| formula | space group | theory | tuned percentage of short-range HF exchange [%] | spread of the WF selected for tuning [Å²] |
|---|---|---|---|---|
| AlAsO4 | P2/c | an optimally tuned hybrid (PBE-based) | 30.3 | 0.84 |
| TlCu3In6SiTe13 | R3 | an optimally tuned hybrid (PBE-based) | 27.0 | 3.26 |
| MoO3 | P31m | an optimally tuned hybrid (PBE-based) | 17.6 | 1.20 |
| baddeleyite-type NbON | P21/c | an optimally tuned hybrid (PBE-based) | 11.5 | 2.04 |
| LiNbO3-type O3SnZn | - | an optimally tuned hybrid (PBE-based) | 24.3 | 0.98 |
| AlCd2NaTe4 | Pmn21 | an optimally tuned hybrid (PBE-based) | 38.4 | 2.95 |
| O6Sr3W | P21/c | an optimally tuned hybrid (PBE-based) | 23.9 | 1.27 |
| HgI2O6 | Pca21 | an optimally tuned hybrid (PBE-based) | 24.3 | 0.91 |
| I8In4LaRb | I-4 | an optimally tuned hybrid (PBE-based) | 37.7 | 5.63 |
| CaCd2P2 | P-3m1 | an optimally tuned hybrid (PBE-based) | 19.0 | 3.89 |
| Ga4In2O9 | P-3c1 | an optimally tuned hybrid (PBE-based) | 24.4 | 1.36 |
| zincblende MgTe | - | an optimally tuned hybrid (PBE-based) | 41.8 | 2.85 |
| AuCu2TaTe4 | P-42m | an optimally tuned hybrid (PBE-based) | 25.2 | 3.22 |
| t-HfO2 | - | an optimally tuned hybrid (PBE-based) | 26.3 | 1.15 |
| w-AsB | - | an optimally tuned hybrid (PBE-based) | 22.8 | 3.17 |
| CuCd2AlTe4 | I-42m | an optimally tuned hybrid (PBE-based) | 34.4 | 3.47 |